r2SCAN+rVV10 predicts that Zn_5 on Si(100)-(2×1) fully terminated by H at one H per dimer atom (best structure from the search, no reaction with the substrate) (remark: this method missed its lab check) has a binding energy per atom against isolated adatoms (positive if bound) of 0.25 eV, an energy to detach one atom as an isolated adatom of 0.45 eV, an energy per atom relative to the bulk metal of 1.16 eV, a binding energy per atom against free atoms (positive if bound) of 0.53 eV and an energy to split into adsorbed clusters of 3 and 2 atoms of 0.45 eV.
RPBE gives Mn_5 on O-terminated TiN(111), O filling every site of the next N layer (best structure from the search, no reaction with the substrate) (remark: the same calculation in r2SCAN+rVV10 missed its lab check; an idealized termination) a binding energy per atom against isolated adatoms (positive if bound) of -0.11 eV, an energy to detach one atom as an isolated adatom of -0.03 eV, a binding energy per atom against free atoms (positive if bound) of 1.97 eV and an energy to split into adsorbed clusters of 3 and 2 atoms of 0.13 eV.